Computed values

formula, space group, case, method, remark, result
Ni, -, "(001) thin film, about 9 Å thick", DFT-PBE, -, total magnetic moment per atom 0.69 μB per atom
InGa2N3, P3m1, "Sn substituting for In (site 1 of 2), 1 in 6", DFT-PBEsol, -, cell length a 3.287 angstrom; unit cell dimension c 16.29 angstrom; mean dopant-site bond length (CN = 4) 2.054 angstrom; volumetric strain based on volume per atom 0.079 %
Sr, -, "(101̄0) thin film, about 11 Å thick, with Pb for the outermost Sr", DFT-r2SCAN, -, theoretical band gap E_g 0.00 eV
MgMnS₂, "Pm, no. 6", "neutral Cu in an interstitial position, 32-atom cell, from the pure elements", SevenNet-0 (machine-learned potential), -, formation energy E_f 0.96 eV
Mg₂CdZn₃O₆, "R3, no. 146", -, HSE06+D3(BJ), -, theoretical largest gap near E_F 2.937 eV; theoretical occupied-unoccupied gap 2.937 eV
AlGa₃B₂P₆, "Pm, no. 6", -, DFT-PBE, -, cell length a 6.422 angstrom; cell length b 3.637 angstrom; unit cell dimension c 8.997 angstrom; β angle of the conventional unit cell 91.29 deg
ordered Sn₀.₂Si₀.₈C, "P3m1, no. 156", "neutral missing Si atom (site 4 of 4), 30-atom cell", DFT-HSE06, "doubtful: the moment doesn't fit the electron count, so bands are partly filled on this k-mesh", net spin magnetization integrated over the cell 1.111 μ_B; largest on-site spin moment 0.370 μ_B
α-ScHO₂, "Pnma, no. 62", "(010) surface, 6.5 Å film", DFT (LDA), doubtful: it includes the strain energy of another functional's geometry, surface energy σ 1.44 J/m^2
CaZrSi₂, "Amm2, no. 38", "(010) surface, 10.2 Å film", DFT-PBEsol, -, D(E_F) 0.691 states/eV per atom
LiFe₆Ge₄, "R3̄m, no. 166", "(101̄1) surface, 8.4 Å film", DFT-r2SCAN, not the ground state; doubtful: it includes the strain energy of another functional's geometry, surface energy σ 1.62 J/m^2
In₂AlGaP₃As, "Cm, no. 8", -, MACE-MPA-0 (machine-learned potential), -, transverse acoustic velocity v_T in polycrystalline form 2.845 km/s; θ_D^el 326.9 K
YScAlN₃, "P3m1, no. 156", "neutral Al-on-Y antisite, 24-atom cell", DFT-PBEsol, -, mean outward relaxation of the nearest neighbours around the defect -0.111 angstrom; maximum displacement of a host atom from its unrelaxed position 0.398 angstrom